With r2SCAN+SOC, we obtain for ordered Mg0.75Zn0.25Au (No. 123) a density of states within about 0.2 eV of the Fermi level of 0.240 states/eV per atom.